Calculated properties

Crystal	Theory	Remark	Result
Ti diffusion in bulk hcp Ru	DFT (PBEsol)	the same calculation in r2SCAN missed its lab check	Arrhenius activation energy for diffusion, including any point-defect formation term 5.33 eV
grain-boundary diffusion of Mn along the Σ11 (113)[1-10] symmetric tilt boundary of fcc Cu	RPBE	the same calculation in r2SCAN missed its lab check	Ea along [1-10], with any defect formation energy included 1.16 eV; Ea along [33-2], with any defect formation energy included 1.57 eV; activation energy in the easiest direction minus the bulk value -0.48 eV; minimum Qgb plus segregation energy, relative to lattice diffusion -0.55 eV
Mo self-diffusion along the Σ3 (110) twist grain boundary in bcc Mo	RPBE	the same calculation in r2SCAN missed its lab check	Ea along [1-12], with any defect formation energy included 3.45 eV; Ea along [1-1-1], with any defect formation energy included 3.31 eV; activation energy in the easiest direction minus the bulk value -0.64 eV
F diffusion along the Σ3(112)[1-10] symmetric tilt GB in bcc W	RPBE	the same calculation in r2SCAN missed its lab check	Ea along [1-10], with any defect formation energy included 1.44 eV; Ea along [11-1], with any defect formation energy included 1.27 eV; activation energy in the easiest direction minus the bulk value 0.13 eV; minimum Qgb plus segregation energy, relative to lattice diffusion -0.91 eV
Ag self-diffusion along the Σ11 (113)[1-10] symmetric tilt grain boundary in fcc Ag	r2SCAN meta-GGA	this method missed its lab check	Ea along [1-10], with any defect formation energy included 0.96 eV; Ea along [33-2], with any defect formation energy included 1.33 eV
migration of C atoms through the bulk rhodium lattice	DFT (PBEsol)	the same calculation in r2SCAN missed its lab check	Arrhenius activation energy for diffusion, including any point-defect formation term 1.82 eV
Au self-diffusion along the Σ5 (310)[001] symmetrical tilt grain boundary in face-centred cubic Au	DFT (PBEsol)	the same calculation in r2SCAN missed its lab check	Ea along [001], with any defect formation energy included 0.49 eV